Simulation summary

* In3GaSb2As2 (Pmm2, No. 25): PBEsol mean distance from Sb to its 4 nearest neighbours 2.751 Å
* In4Ga4P2Sb5As (Fmm2): PBE mean distance from Sb to its 4 nearest neighbours 2.751 Å
* Al8In2P5Sb4As (Cm, No. 8): r2SCAN mean distance from Sb to its 4 nearest neighbours 2.652 Å, mean distance from As to its 4 nearest neighbours 2.546 Å
* GaIn4Sb4P (Imm2, No. 44): PBEsol mean distance from Sb to its 4 nearest neighbours 2.785 Å
* PbMg2BaSb (Pmm2, No. 25): PBEsol mean distance from Sb to its 4 nearest neighbours 2.918 Å
* AlInGa2SbAs3 (Pm): PBEsol mean distance from Sb to its 4 nearest neighbours 2.634 Å, mean distance from As to its 4 nearest neighbours 2.522 Å
* SnMnSb2O8 (C2/m, No. 12): PBE mean distance from Sb to its 4 nearest neighbours 1.932 Å